Al4 Cu2 La3 (C2/m)
functional: DFT-r2SCAN
plasma frequency: 2.93 eV
√⟨v_F²⟩: 3.49 ×10⁵ m/s
ρ_0λ product: 22.2 ×10⁻¹⁶ Ω m²
minimum plasma frequency: 2.55 eV
largest intraband plasma frequency: 3.46 eV
best-axis ρλ: 16.2 ×10⁻¹⁶ Ω m²

Ba4 O1 Pd1 (C2/c)
functional: DFT-r2SCAN
V_zz(O): 2.16 ×10²¹ V/m²
O quadrupolar asymmetry parameter η_Q: 0.72
absolute value of the nuclear quadrupole coupling constant of oxygen: 1.34 MHz
highest O NQR frequency: 0.370 MHz

C9H13ClN2O2 (P-1)
functional: r2SCAN+rVV10
volume: 9.3 Å³ per atom

Ca1 Cu1 Ge1 (Pnma)
functional: DFT-r2SCAN
number of electrons in occupied 3d states per Cu atom: 9.8
occupied Cu 3d band center relative to the Fermi level: -3.11 eV
number of electrons in occupied 4s states per Ge atom: 1.6
occupied Ge 4s band center relative to the Fermi level: -8.54 eV
number of electrons in occupied 4p states per Ge atom: 3.8
occupied Ge 4p band center relative to the Fermi level: -2.49 eV

Ca1 Sn2 Sr2 (P4/mbm)
functional: DFT-HSE06
calculated band gap E_g: 0.00 eV

B1 indium arsenide
functional: DFT-r2SCAN
Im ε_inter at ħω = 3 eV: 27
Im ε_inter at ħω = 5 eV: 4.3

Cd1 Ce2 N2 Se2 (P4_2/nmc)
functional: DFT-r2SCAN
energy spacing of the two uppermost valence bands: 0.00 eV

In1 Ni1 Tb1 (P-62m)
functional: DFT-r2SCAN
V_zz(In): -3.64 ×10²¹ V/m²
In quadrupolar asymmetry parameter η_Q: 0.30
absolute value of the nuclear quadrupole coupling constant of indium: 67.9 MHz
highest In NQR frequency: 11.2 MHz

K2Mn2C12O12·2H2O (P2_1/c)
functional: DFT-HSE06
calculated band gap E_g: 3.28 eV

C28H36N2 (P-1)
functional: r2SCAN+rVV10
number of electrons in occupied 2p states per C atom: 2.9
centroid of the occupied C 2p PDOS (E_VBM = 0): -4.27 eV
number of electrons in occupied 1s states per H atom: 0.7
centroid of the occupied H 1s PDOS (E_VBM = 0): -5.04 eV
number of electrons in occupied 2p states per N atom: 3.5
centroid of the occupied N 2p PDOS (E_VBM = 0): -3.05 eV

Rb3NpO4(OH)2·3H2O (C2/c)
functional: DFT-r2SCAN
average Bader volume per Rb atom: 25.8 Å^3
average Bader volume per Np atom: 13.8 Å^3
average Bader volume per O atom: 17.3 Å^3
average Bader volume per H atom: 1.8 Å^3

La6 S2 Se3 Sn1 (C2/m)
functional: r2SCAN+rVV10
E_f: -2.09 eV per atom

ordered ScI0.5Br1.5 (C2/m)
functional: DFT-HSE06
maximum absolute local magnetic moment on Sc (atomic-sphere integration): 0.57 μ_B

Mn5 O8 Sn1 (C2)
functional: r2SCAN+U
shear modulus: 48.4 GPa
Young's modulus (Y): 131 GPa
ν: 0.35
mass per unit volume: 5.22 g/cm³
bulk modulus −V(∂P/∂V): 142 GPa
universal anisotropy index A^U: 0.66

Bi1 Li3 Mg2 O6 (C2/m)
functional: DFT-r2SCAN
absolute value of the nuclear quadrupole coupling constant of magnesium: 1.81 MHz
highest Mg NQR frequency: 0.542 MHz

Eu3GaO6 (Cmc21)
functional: DFT-r2SCAN
incompressibility: 133 GPa